Calculated properties

a shorted capacitor of wurtzite Al0.67Sc0.33N (0001) between Ti-ended TiN(111) electrodes, 8 cation planes thick, ordered alloy with zigzag chains of the rarer cation, rock-salt TiN strained to fit the film, abrupt single-domain model, with Ta in place of the metal of the electrode's first plane at its top interface, at the bottom electrode / r2SCAN+rVV10 (remark: this method missed its lab check; the electrode is strained by up to 5.6%; an electrode reconstructed; includes any change in the interface's bonding) / change in the electron barrier on polarization switching (pointing away from the electrode minus toward it): -1.05 eV / effective screening length: -0.041 Å
α-quartz SiO2(0001) with 9.7 F per nm², etch step (*O)2SiF2 + HF(g) + H2O(g) → (*O)SiF3 + *OH + H2O(g) (HF breaking the Si-O back bond, with H2O as the proton's relay), 1.44 nm² cell / r2SCAN+rVV10 (remark: the saddle may be that of another motion) / zero-point correction to the activation barrier (from the adsorbed state): 0.00 eV / zero-point correction to the transition-state energy (relative to the separated reactants): 0.17 eV
OH-terminated monoclinic HfO2(001) (7.6 bridging OH nm⁻²), band of the antisymmetric Hf-O stretch of O bonded to two Hf and Mo (mixed with the Hf-O stretch of O bonded to two Hf and Mo; antisymmetric Mo-O stretch of O bonded to two Hf and Mo; the lower in wavenumber of 2 such; one mode per cell) at the reacting site after the step O-H* + O-MoO2Cl* → (O)2MoO2* + HCl (earlier: MoO2Cl2 binds at O-H and loses Cl as HCl), 1.1 nm² supercell / rev-vdW-DF2 (remark: the product may have lower forms) / mean length of the stretching bonds: 2.076 Å
corundum (Al2O3), Y–Zr defect pair (Y_Al–Zr_Al), charge +1, atom: Y with 9 O at 2.05 to 2.99 Å, part of the defect / HSE06 ΔSCF on r2SCAN geometries (remark: such values missed their lab check, which had only other elements) / core-level Y 3d binding-energy shift (relative to Y on Al's site at charge 0): 0.51 eV
amorphous HfOF2, reaction HfBr3* + F* + SiBr4(g) → HfBr4* + SiFBr3(g) at a top Hf atom (originally bonded to 6 F), 1.39 nm² cell / rev-vdW-DF2//r2SCAN+rVV10 (remark: not checked against measurements; a state may be metastable; one site of one small amorphous model) / reaction energy of the ligand's uptake: 0.21 eV
gaseous As(SMe)3, name: tris(methanethiolato)arsine / binary-encounter-Bethe (BEB) theory on Hartree-Fock orbitals with an ωB97M-V threshold (remark: not checked against measurements) / total electron-impact ionization cross section at 10 eV: 0.559 Å² / total electron-impact ionization cross section at 12 eV: 2.08 Å² / total electron-impact ionization cross section at 15 eV: 5.09 Å² / total electron-impact ionization cross section at 20 eV: 10.5 Å² / total electron-impact ionization cross section at 30 eV: 17.7 Å² / total electron-impact ionization cross section at 50 eV: 22.9 Å²
reaction 1/14 Mo5Si3(s) + SiH2Cl2(g) → 5/14 MoSi2(s) + 1/2 SiCl4(g) + H2(g) / optB88-vdW//rev-vdW-DF2 (remark: not checked against measurements) / electronic reaction energy: -0.26 eV / reaction free energy with each gas at 1 bar (200 °C): -0.43 eV / reaction free energy with each gas at 1 bar (300 °C): -0.46 eV / reaction free energy with each gas at 1 bar (400 °C): -0.49 eV
polar orthorhombic (Pca21) ZrO2 with Ce on 6.25% of the cation sites, (001) film at +2% biaxial strain, one quasi-random Zr30Ce2O64 cell, uniform polarization reversal with oxygen crossing the cation planes, through Pbcm / HSE06 on r2SCAN+rVV10 geometries / calculated band gap (at the transition state): 3.61 eV
the aqueous cleavage of the Si-C bond of Si(OH)3-CH2F (a cluster model of a low-k film, as made or after a plasma) by HF2⁻, 3 further explicit waters, etchant at 1 mol/L, associative path / ωB97M-V/SMD//B3LYP-D4 (remark: this method missed its lab check) / Gibbs energy of the reactant complex relative to the separated reactants (25 °C): 7.9 kJ/mol / Gibbs energy of the first transition state relative to the separated reactants (Si-F forms and H transfer, 25 °C): 35.6 kJ/mol / Gibbs energy of the intermediate relative to the separated reactants (adduct, 25 °C): 27.6 kJ/mol / Gibbs energy of the second transition state relative to the separated reactants (Si-C breaks and H transfer, 25 °C): 127.9 kJ/mol / Gibbs energy of the product complex relative to the separated reactants (25 °C): -111.4 kJ/mol
m-ZrO2, La–vacancy defect pair (La_Zr–V_O), charge -1, on the O site with 3 Zr at 2.05 to 2.16 Å, atom: Zr with 6 O at 2.05 to 2.31 Å, 2.2 Å from the defect / r2SCAN ΔSCF (remark: such values missed their lab check, which had only other elements) / initial-state part of the Zr 3d shift (relative to the perfect crystal): -0.86 eV
clean Ru(10-10) surface after uptake of 2.2 I atoms/nm², reaction HI(g) → I(surface) + 1/2 H2(g), surface unit cell of 0.92 nm² / RPBE//r2SCAN+rVV10 (remark: r2SCAN+rVV10 missed its lab check; r2SCAN+rVV10's magnetism here may be an artefact) / mean reaction energy (from zero up to this coverage): -1.86 eV
(010)-oriented β-Ga2O3 with a hydroxylated surface (terminal OH: 5.8 × 10¹⁴ cm⁻², bridging OH: 5.8 × 10¹⁴ cm⁻²), surface O atom (bonded to H and Ga, and to Si of the adsorbate; donating an H bond to O; 0.2 Å above the adsorbate-free surface's top heavy atom) beside the adsorbed product of the step O-H* + Si2Cl6 → O-Si(SiCl3)Cl2* + HCl (SiCl3 = trichlorosilyl), 0.73 nm⁻² coverage / r2SCAN on r2SCAN+rVV10 geometries (remark: the product may have lower forms) / Bader charge of O (ground state): -1.47 e / Bader charge of O (with the core hole, counting its charge): -0.96 e